CoPdNi4 (space group P4mm, tetragonal) by MS-B86bl → density of states within about 0.4 eV of the Fermi level 1.038 states/eV per atom, spin polarisation near the Fermi level -67.48 %, largest spin moment on one atom 1.940 μB
D022 titanium trialuminide (space group I4/mmm, tetragonal), palladium atom occupying an aluminum lattice site (PdAl) (site 2 of 2), 1/27 substitution by HSE06 → density of states within about 0.4 eV of the Fermi level 0.414 states/eV per atom
RuPd5GeSi2 (space group Amm2, orthorhombic) by HSE06 → density of states within about 0.4 eV of the Fermi level 0.360 states/eV per atom
MoMnFeGa (space group F-43m) by rMS-RPBEl → density of states within about 0.4 eV of the Fermi level 0.381 states/eV per atom
CuAl3 (space group P-3m1), Si substituting for Al (site 3 of 7), 2.08% Si by LDA → density of states within about 0.4 eV of the Fermi level 0.356 states/eV per atom
Ni3Sn-type Ni3In, gallium atom occupying an indium lattice site (GaIn), 1/6 substitution by r²SCAN → density of states within about 0.4 eV of the Fermi level 0.849 states/eV per atom, spin polarisation near the Fermi level -40.59 %, net spin moment of the cell 4.333 μB, largest spin moment on one atom 0.280 μB
Ca3Zn8In3 (space group C2/m), Ga substituting for In (8-fold site), 1 in 6 by MVS → density of states within about 0.4 eV of the Fermi level 0.352 states/eV per atom
CaYZn10 (space group Pmmm, orthorhombic), neutral vacant zinc site (VZn) (site 2 of 5), simulation box of 24 atoms by PBEsol → density of states within about 0.4 eV of the Fermi level 0.357 states/eV per atom